Calculated properties

RPBE//rev-vdW-DF2 predicts that the elementary step CH₃CH₂OH(ad) → CH₂CH₂OH(ad) + H(ad) on acac-modified Mo(110) (ligand density 2.3 nm⁻²) (1.75 nm² cell, acac: acetylacetonate) (remark: the layer has a lower arrangement that the search missed) has a reverse activation barrier from the separately adsorbed products of 0.84 eV.